Computed values

According to TPSS, Cs2LaScCd2S6 (C2/m) (1 + 1 superlattice) has a strong-absorption edge at α = 10 × 10⁴ cm⁻¹ of 2.914 eV, a power reflection coefficient at 589 nm of 19.36 %, an index of refraction at 589 nm of 2.571, a k (589 nm) of 0.000, an index of refraction at 193 nm of 1.993 and a k (193 nm) of 1.493.

At the PET-OMAD-S (machine-learned potential) level, BaSrO2 (P-3m1) (2 + 2 superlattice) shows a shear modulus (VRH average) of 34.30 GPa, an E_Hill of 89.68 GPa, a Poisson's ratio (Voigt–Reuss–Hill average) of 0.307, a longitudinal sound velocity vl (polycrystalline) of 4.603 km s⁻¹, a speed of sound (shear waves, polycrystal) of 2.427 km s⁻¹ and a ΘD (elastic) of 306.5 K.

At the PBEsol level, PuGaSn (P6/mmm) (SL with (m, n) = (1, 1)) shows an average volume per atom of 22 A^3/atom.

At the PET-MAD-S 1.6 (machine-learned potential) level, TaNbWAl (P4mm) (SL with (m, n) = (1, 1)) shows a ΘD (elastic) of 325.6 K.

According to HSE06, LiMgYAg (Pmm2) (SL with (m, n) = (4, 4)) has a formation enthalpy of -0.1 eV atom⁻¹.

At the r2SCAN level, NaScS2 (P3m1) shows an a of 3.750 Å, a length of lattice vector c of 13.31 Å, a mass density of 2.705 g/cm³, a nearest-neighbor distance averaged over all atoms of 2.663 Å and a mean interatomic distance between sodium and its 6 nearest neighbouring atoms of 2.874 Å.

At the PBEsol level, TaMnNi2 (I4/mmm) shows an average volume per atom of 12 A^3/atom.

At the LDA level, Au2MnRhS4 (P2) (1 + 1 superlattice) (remark: doubtful: it includes the strain energy of another functional's geometry) shows a formation enthalpy of -0.4 eV atom⁻¹.

According to r²SCAN+rVV10, tetragonal GeAs has a density of electronic states g(E) within roughly 0.4 eV on either side of the Fermi level of 0.237 states/eV per atom.

At the LDA level, RhAl2 (Fm-3m) shows a density of electronic states g(E) within roughly 0.4 eV on either side of the Fermi level of 0.452 states/eV per atom.

At the PBEsol+SOC level, InB2 (P6/mmm) shows a theoretical energy band gap of 0.0 eV.

At the PET-OMat-S (machine-learned potential) level, WRh2Ni (Amm2) shows a B0 of 268 GPa.